Calculated properties

According to HSE06 on r2SCAN+rVV10 geometries, HfO$_{2}$ + 6.25 at.% Ba (cation basis), orthorhombic Pbca, antipolar, with 3.12% of O sites empty to balance the dopant charge (epitaxial constraint: polar phase (001), biaxial strain -2%, orientation of lowest energy for this phase, 1 SQS, Hf$_{30}$Ba$_{2}$O$_{62}$) (remark: not checked against measurements) has a calculated band gap E$_{g}$ (counting any defect levels) of 5.73 eV.
According to a mean-field microkinetic model on rev-vdW-DF2 (worse than guessing on published processes), thermal ALD of Ni2Si on Ni-terminated δ-Ni2Si(100) (axes b < a < c) from NiCp2, then SiH2I2 (doses: 10 Pa for 2 s then 100 Pa for 10 s, with 5 s purges) (remark: this model missed its lab check; the model has no sink for the precursor's carbon, so any that stays limits growth; some by-products' volatility is assumed; saturation is unsure, as dense layers rebuild the surface; by-products leave only because the model's crowding weakens their binding; self-limited growth, off the film's composition, with solid SiC favoured) has a net Ni GPC at 200 °C of 0.21 atoms/nm² and a net Si GPC at 200 °C of 0.43 atoms/nm².
According to r2SCAN + T-matrix, a substitutional Zr impurity at the C site in 4H-SiC (No. 186) (4H structure, zirconium off-center at the quasicubic carbon site, in the +2 charge state) (remark: not checked against measurements; the defect's scattering is probably a little low; a charged defect's resonance can depend on the cell's size) has a ν$_{res}$, lowest resonant scattering frequency of phonons, sharp or broad, from phase shifts of 2.8 THz.
At the LAK with a full core hole on r2SCAN geometries level, an O atom (neighbours Ga at 1.84 Å (which has 4 O), Ga at 1.86 Å (4 O), Zn at 2.01 Å (4 O); 2.18 Å from the defect) at an O vacancy (charge +2; the missing O was bonded to 2 Ga and 1 Zn; nearest metals Ga at 2.0 Å, Ga at 2.3 Å, Ga at 2.6 Å, Zn at 2.7 Å and In at 3.4 Å) in a-InGaZnO (In:Ga:Zn = 1:4:1) (convolved with a 1 eV broadening function, energies calibrated on the observed peak of ZnO) (remark: not checked against measurements; a learned potential made the glass; includes a lasting rearrangement of the glass) shows a X-ray absorption cross-section σ at O K-edge peak 1 of 2 of 1.16 Mb and a cross section at the 2nd of 2 maxima in the O K-edge NEXAFS of 0.88 Mb.
According to LDA, a bilayer of GaSe-type GaInS2 (S-In-Ga-S from the bottom) on ZrS2 in AbC AbbA stacking (site letters run upward, cations lowercase and anions uppercase, layers constrained to equal in-plane lattice constants) (remark: not checked against measurements) has a valence band edge referenced to the upper vacuum level of -6.074 eV and a CB edge position vs. top vacuum level of -5.118 eV.
According to r2SCAN with half a core hole, an O atom (neighbours Ga at 1.83 Å (which has 4 O), Ga at 1.88 Å (5 O), Zn at 2.04 Å (5 O), Ga at 2.13 Å (5 O)) in amorphous Ga-Zn oxide (Ga:Zn = 5:1) (defect-free, quenched sample 6, 1 eV broadening, energy scale calibrated to ZnO's measured peak) (remark: not checked against measurements; a learned potential made the glass) has a X-ray absorption cross-section σ at O K-edge peak 1 of 2 of 1.29 Mb and a cross section at the 2nd of 2 maxima in the O K-edge NEXAFS of 1.04 Mb.
At the r2SCAN-D4/SMD//B3LYP-D4 level, neutral Zr–O bond hydrolysis in Zr(OH)$_{3}$–OZr(OH)$_{3}$ (ZrO$_{2}$ cluster model) in water (hydrolysis in pure water, 6 additional explicit water molecules) (remark: this method missed its lab check; includes the metal's uptake of water; the metal may hold too few waters; forms with a further bridge, which can be much lower, were left out) shows a ΔG(separated reactants → reactant complex) at 25 °C of -96.7 kJ mol⁻¹, a Gibbs energy of activation Δ‡G from separated reactants (zirconium–oxygen bond cleavage, T = 25 °C) of -58.8 kJ mol⁻¹ and a free energy of the product complex with respect to the isolated reactants at 25 °C of -71.2 kJ mol⁻¹.
According to r2SCAN, the Cu–Sn complex (Cu$_{i}$–Sn$_{Si}$) in α-quartz SiO$_{2}$ (No. 154) (ground-state structure at each charge state q) (remark: not checked against measurements) has an E(+2/+1) - E$_{VBM}$ of 0.84 eV, a pressure coefficient of ε(+2/+1) − E$_{V}$ of 57 meV/GPa and a rate of change with pressure of E$_{C}$ − E$_{T}$ for the (+2/+1) level of 36 meV/GPa.
At the rev-vdW-DF2//r2SCAN+rVV10 level, the (0001) surface of α-Al$_{2}$O$_{3}$ with 7.3 HF per nm² adsorbed on the clean surface (1.37 nm^2 surface supercell) (remark: a rebuilt layer, which a real surface needn't reach) shows a shift of the vacuum level from the unmodified surface, relative to the potential deep in the slab of 0.76 eV.
At the rev-vdW-DF2 with HSE06 band edges level, a substitutional Se impurity at the N site in Si$_{2}$CN$_{4}$ (No. 41) (substitution at the 8b Wyckoff site, 1-fold coordinated by carbon, mean distance 1.21 Å, chemical potentials set to those of the pure elements) (remark: not converged with the cell's size; not checked against measurements) shows a formation energy with the Fermi level at midgap of 3.04 eV and a defect charge state q (E$_{F}$ at midgap) of 0.00 e.
At the HSE06 level, Cd on C's site in C (Fd-3m) (charge 0, spin 1, about C3v symmetry, nucleus: C with 4 C at 1.52 to 1.54 Å, 3.68 Å from the atom with the most spin, mean of 6 alike) shows a ¹³C Fermi contact term a of 3.32 MHz, a b(¹³C) (where A∥ = a + 2b) of 0.75 MHz, a Voronoi atomic spin population ρ of 0.009 electrons, a site-projected net spin of s character (PAW sphere) of 0.001 electrons and a p-orbital spin population in the atom's PAW sphere of 0.006 electrons.
At the HSE06 level, vanadium on Mo's site beside O on Se's site in free-standing monolayer 2H-MoSe2 (remark: not checked against measurements) shows a binding energy (positive = bound) for neutral defects of 0.25 eV.
At the HSE06-D3//r2SCAN+rVV10 level, enol Hhfac adsorbed on bare GaAs(110) (intact molecule, surface coverage 0.74 nm^-2) (remark: the same calculation in r2SCAN+rVV10 missed its lab check) shows a ΔE$_{ads}$ (negative means binding) of -1.03 eV.
At the HSE06-D3(BJ)//r2SCAN+rVV10 level, the etch step (*GeH)(*Si)2Si(OH) + HF(g) + HF(g) → (*Si)2SiF(OH) + *GeH2 + HF(g) (HF breaking the Si-Ge dimer bond, with a second HF as the proton's relay) on Si0.5Ge0.5(100), with OH on each dimer's Si and H on its Ge, on alternate sides of the row (at the Si that starts bonded to O at 1.66, Si at 2.35, Si at 2.36 and Ge at 2.47 Å, whose 2.47 Å bond breaks, 1.22 nm² cell) (remark: its k-points omit Γ, so the gap may be too wide; one random arrangement of the alloy) shows a calculated initial thin-slab band gap including surface states of 1.89 eV, a highest occupied level of the slab relative to the vacuum level before reaction of -4.98 eV, a vacuum-referenced lowest unoccupied eigenvalue of the slab prior to the step of -3.09 eV, a calculated gap between the highest occupied and lowest unoccupied levels of the thin slab, surface states included, after the step and loss of any gaseous product of 1.97 eV, a vacuum-aligned highest occupied level of the product slab, free of gaseous products of -5.05 eV and a lowest unoccupied eigenvalue of the reacted slab, referenced to the vacuum level, with no gas-phase products present of -3.08 eV.
At the r2SCAN + T-matrix and Boltzmann transport level, interstitial F in zinc-blende AlP (F-43m) (charge -1, no free-carrier scattering, 1e20 defects/cm³) (remark: this method missed its lab check on dopants that give free carriers; the defect's scattering is probably a little low; rough, as an atom is too loosely held to be harmonic) shows a lattice thermal conductivity κ$_{L}$ at room temperature with the defect modeled as a massless force-constant perturbation of 48.0 W m⁻¹ K⁻¹.
According to PW6B95-D3(BJ)//ωB97X-D3(BJ), the gas-phase reaction ReCl$_{5}$ + HCOOH → Re(HCOO)Cl$_{4}$ + HCl (remark: the same calculation in ωB97M-V missed its lab check on transition metals' reaction enthalpies; strong spin-orbit coupling is left out) has a ΔH of reaction at 298 K of 4.6 kJ mol⁻¹.
At the optB88-vdW//rev-vdW-DF2 level, the decomposition of chemisorbed or physisorbed SiH$_{2}$Cl to surface-bound SiH$_{2}$ and Cl on Si/Ti-terminated Ti$_{5}$Si$_{3}$(0001) (remark: the same calculation in rev-vdW-DF2 missed its lab check; the program warned about an electronic state; the barrier may be too low, as DFT didn't follow the whole path) shows a forward activation barrier from the adsorbed reactant of 0.38 eV.
At the r2SCAN ΔSCF on r2SCAN+rVV10 geometries level, a C atom (in C2H6Al; bonded to 3 H and Al; one of 2 alike) of the adsorbed product of the step AlMe3 → AlMe2* + Me* on pristine Al(111) (θ = 0.91 nm⁻²) (remark: not checked against measurements; the product may have lower forms) shows a vacuum-referenced C 1s BE shift (adsorbate-free substrate's work function added) from the vapor-phase AlMe3 value for C with bonds to 3 H and Al of -2.06 eV, an initial-state part of the C 1s shift (relative to C bonded to 3 H and Al in gaseous AlMe3, after adding the adsorbate-free surface's work function) of 0.22 eV and a final-state (screening) part of the C 1s shift (relative to C bonded to 3 H and Al in gaseous AlMe3, after adding the adsorbate-free surface's work function) of -2.28 eV.
At the r2SCAN level, MgZnO$_{2}$ (Pmc21) with 6.25% of the O sites occupied by Cl (2.6×10²¹ cm⁻³) (ordered alloy, periodic array of neutral dopants, site beside 2 Mg and 2 Zn, at the undoped r2SCAN lattice, site symmetry m, no spin-orbit coupling) (remark: not checked against measurements; another form is close in energy, and other methods may prefer it) shows a root-mean-square matrix element for electron scattering by dopants, multiplied by the cell volume, at wavevector transfer 0.96 Å⁻¹ and 1.88 eV from the band edge of 25 eV Å³.
According to HSE06 on r2SCAN geometries, a Zn atom (bonded to 4 O; 3.50 Å from the defect) at an O vacancy (charge +2; the missing O was bonded to 1 Ga and 3 Zn; nearest metals Zn at 2.1 Å, Ga at 2.3 Å, Zn at 2.5 Å, Zn at 2.7 Å and Zn at 2.9 Å) in a-GaZnO (Ga:Zn = 1:2) (remark: such values missed their lab check; a learned potential made the glass; includes a lasting rearrangement of the glass) has a C_Q(⁶⁷Zn) of 17.0 MHz.
According to ωB97M-V/C-PCM//B3LYP-D4, the aqueous WO$_{2}$(OH)-OWO$_{2}$OH + HBr reaction (W–O cleavage, WO$_{3}$ cluster model) (3 additional explicit water molecules, 1 M pre-associated etchant, alternative to the lowest pathway found, incoming group binds to the metal first) (remark: this method missed its lab check; the metal has fewer neighbors than in many solids, so may react far more easily than its film; the metal may hold too few waters; ωB97M-V's barriers on metals are below measured ones; forms with a further bridge, which can be much lower, were left out) has an effective activation Gibbs energy at 25 °C (maximum rise above the lowest preceding minimum, reactants included) of 65.6 kJ mol⁻¹.
At the r2SCAN on HSE06 geometries level, the O–Ge complex (O$_{i}$–Ge$_{La}$) in hexagonal La$_{2}$O$_{3}$ (No. 164) (charge +2, spin 1/2, about C1 symmetry, nucleus: Ge with 4 O at 1.76 to 1.81 Å, part of the defect, 2.79 Å from the atom with the most spin) (remark: the isotropic part lacks core polarization) shows an isotropic ⁷³Ge hyperfine constant of 1.52 MHz and a ⁷³Ge dipolar hyperfine constant T (A∥ = a$_{iso}$ + 2T) of -0.04 MHz.
At the HSE06//r2SCAN+rVV10 level, the removal of one surface atom as NH3(g) on pristine GaN(10$\bar{1}$0) after adsorption of 9.1 HBr/nm² (0.99 nm^2 surface supercell) (remark: not checked against measurements; a rebuilt layer, which a real surface needn't reach; an upper bound) shows an energy of removal at the most favourable site found, using surface ligands where any are needed of 0.24 eV.
According to TASK on r2SCAN geometries, cubic ZnS:Ga (F-43m) with Ga_Zn on 3.12% of Zn sites, 8.0×10²⁰ cm⁻³ (periodically repeated neutral dopants, lattice constants fixed at the undoped r2SCAN values, no SOC) (remark: not checked against measurements) has a calculated mean energy of the majority-spin Ga s level in the gap above the valence band edge of 2.89 eV, a calculated majority-spin Ga s gap-level bottom above the VBM of 2.77 eV, a calculated top of the majority-spin Ga s impurity band in the band gap, measured from the valence band maximum of 2.93 eV, an occupation of the majority-spin Ga s level in the band gap of 100 % and a Ga character of the majority-spin Ga s level in the band gap of 41 %.
At the DD-PBE0 on HSE06 geometries level, the H–Y complex (H$_{i}$–Y$_{Ti}$) in anatase TiO$_{2}$ (No. 141) (charge +1, spin 1/2, about Cs symmetry, nucleus: H with 1 O at 0.97 Å, part of the defect, 4.98 Å from the atom with the most spin) (remark: a lower, rearranged state exists) shows a ¹H Fermi contact coupling of -0.01 MHz, a ¹H dipolar hyperfine coupling T (A∥ = a$_{iso}$ + 2T) of 0.55 MHz and a Voronoi atomic spin population ρ of 0.000 electrons.
At the PBE0-D3(BJ)/SMD//B3LYP-D4 level, the Si–N scission of a water-solvated silicon nitride cluster (Si(NH2)3-NHSi(OH)3) by HF in combination with the H3O⁺ cation (3 further explicit waters, etchant at 1 mol/L, its parts already together, associative path) (remark: this method missed its lab check; in ωB97M-V/SMD it lies below a neighboring minimum, so is no barrier from that side) shows a fourth transition-state free energy with respect to infinitely separated reactants (2 hydrogen transfers, 25 °C) of -104.3 kJ mol⁻¹ and a Gibbs free energy of TS6 relative to the free reactants at 25 °C (H transfer) of -135.2 kJ mol⁻¹.
According to LAK on r2SCAN geometries, the 84 O atoms in a-InGaZnO (In:Ga:Zn = 1:3:6) (quenched, defect-free, sample ID 6) (remark: such values missed their lab check; a learned potential made the glass) has an overall mean magnitude of the ¹⁷O NMR quadrupolar coupling C_Q of 3.37 MHz, a ⟨abs(C_Q)⟩ of ¹⁷O over the 38 sites with 3 metal–O bonds each of 4.35 MHz and a ⟨abs(C_Q)⟩ of ¹⁷O over the 46 sites with 4 metal–O bonds each of 2.57 MHz.
According to optB88-vdW//rev-vdW-DF2, the reaction Mo(PF3)* → Mo* + PF3* on Mo/N-terminated β-Mo2N(001) (remark: this method puts whole depositions too far uphill) has a reaction energy at infinite separation of the adsorbed species of 0.27 eV.
At the G0W0@ωB97X-D3(BJ)//ωB97X-D3(BJ) level, gaseous HfMeCl3 (name: trichloro(methyl)hafnium) (remark: not checked against measurements) shows an ionisation energy of occupied level 7, counted from the highest, degenerate levels grouped of 14.5 eV, an ionisation energy of occupied level 8, counted from the highest, degenerate levels grouped of 22.2 eV and an ionisation energy of occupied level 9, counted from the highest, degenerate levels grouped of 24.8 eV.
At the rev-vdW-DF2 level, HfF$_{4}$_ad + H_ad → HfF$_{3}$_ad + HF_ad on HfSi(210) (Si-terminated, b < c < a) (remark: this method missed its lab check) shows an activation energy E$_{a}$ (reference: reactants adsorbed separately) of 2.16 eV.
According to r2SCAN+rVV10//rev-vdW-DF2, the reaction Al(EtCp)(CH3)2* → Al(CH3)2* + (EtCp)* on Al-terminated RuAl(100) (remark: the same calculation in rev-vdW-DF2 missed its lab check; an adsorbate's ring lies on the surface, and has nearly left its metal) has a forward activation barrier from the adsorbed reactant of 0.58 eV.
According to r2SCAN on r2SCAN+rVV10 geometries, a free-standing (101) film of 6 cation layers cut from tetragonal (P42/nmc) Hf0.5Zr0.5O2 (indexed on a 3.6 × 3.6 × 5.2 Å cell, Hf and Zr in alternate planes, bare, doped with 1 Ca for Hf and 1 O vacancy per 45 Å² cell, dopants in the second cation layer) (remark: the same calculation in r2SCAN+rVV10 missed its lab check; the doped film is only metastable; the doped film is only metastable with the dopants in the middle; includes a rearrangement of a face with the dopants in the middle) has a Ca segregation energy from the middle of the slab, negative values favourable of -0.843 eV per Ca.